First-principles data

r²SCAN run on RhZr4N3 (P6_3/mmc) finished: net magnetization = 0.00 μB per atom
r2SCAN+rVV10 run on monoclinic zinc diarsenide finished: net magnetization = 0.00 μB per atom